Simulation summary

formula, symmetry, system, theory, remark, formation energy per kink [meV], estimated mean kink–kink distance for noninteracting thermal kinks at T = 25 °C [nm], estimated mean kink–kink distance for noninteracting thermal kinks at T = 200 °C [nm], estimated mean kink–kink distance for noninteracting thermal kinks at T = 400 °C [nm]
Pt (platinum), Fm-3m, "step-edge kink (close-packed B step with triangular microfacets) on the (111) facet, using the kinked (9 11 5) surface without reconstruction, kink separation 6.9 Å, terraces of width 8.0 Å", PBEsol, the same calculation in r2SCAN+rVV10 missed its lab check, 317, 32000, 330, 33
Co (cobalt), P63/mmc, "kink in the close-packed ledges of alternating A and B character on the (0001) surface plane, A/B step average, obtained from the unreconstructed kinked (-1 3 -2 18) surface with 7.7 Å terraces and a kink every 6.1 Å", LDA on rescaled PBEsol geometries, the same calculation in r2SCAN+rVV10 missed its lab check, 231, 990, 36, 6.9
Rh, Fm-3m, "kink in the B step (close-packed, with a triangular microfacet) on the (111) surface, unreconstructed, from the vicinal (17 19 9) surface with kinks 12.0 Å apart and terraces 7.7 Å wide", r²SCAN+rVV10 on rescaled PBEsol geometries, "this method missed its lab check; run without spin, though a magnetic state lies lower", 284, 8500, 140, 18
Ta (tantalum), Im-3m, "kink in the [1-11]-directed step bounding the (110) terrace, unreconstructed, from vicinal (17 14 -5) and (15 10 -3) surfaces, kink spacings 12.3 and 10.4 Å, terrace widths 9.6 and 9.1 Å, averaged over the two kink types", LDA on rescaled PBEsol geometries, the same calculation in r2SCAN+rVV10 missed its lab check; not converged with the slab's thickness or the k-mesh, 171, 110, 9.7, 3.0